{"formula": "Hf3TiTe8", "sg": "R-3m", "xc": "HISS", "electronic density of states near the Fermi level (within about 0.4 eV) [states/eV per atom]": 0.117}
{"formula": "orthorhombic Zr2TiCo3Cu6", "sg": "Fmmm", "xc": "GGA-PBEsol", "electronic density of states near the Fermi level (within about 0.4 eV) [states/eV per atom]": 0.389, "modulus of rigidity (Hill average) [GPa]": 57.45, "E_Hill [GPa]": 155.2, "maximum phonon frequency at Γ (simulation cell) [1/cm]": 262.0, "ΔE_mix vs. I4/mmm ZrCoCu2 and I4/mmm TiCoCu2 [meV atom⁻¹]": 8.831, "ν_VRH": 0.351}
{"formula": "monoclinic HfZrTa2Se8", "sg": "Cm", "case": "W at the Ta position (W_{Ta}) (site 2 of 2), 1-in-4 replacement", "xc": "r²SCAN", "electronic density of states near the Fermi level (within about 0.4 eV) [states/eV per atom]": 0.339}
{"formula": "trigonal MgLaPt2Al2", "sg": "P-3m1", "case": "Cd at the Mg position (Cd_{Mg}), 1-in-6 replacement", "xc": "r²SCAN", "electronic density of states near the Fermi level (within about 0.4 eV) [states/eV per atom]": 0.505}